Computed values

- Hf2ZrS6, sheet: WC IP 6.4 eV